Simulation summary

At the r²SCAN+rVV10 level, a surface Ru atom (bonded to 9 Ru, and to Cl of the adsorbate; level with the adsorbate-free surface's top heavy atom; one of 4 alike) beside reacted SiCl4 (split into Cl3Si (on Ru) and Cl (on Ru)) on Ru(0001) (clean surface) (adsorbate coverage of 0.99 per nm²) (remark: other products may be lower) shows a shortest Ru–Ru bond length of 2.58 Å, a longest Ru–Ru bond of 2.74 Å and a Ru–Cl bond length to the adsorbate of 2.45 Å.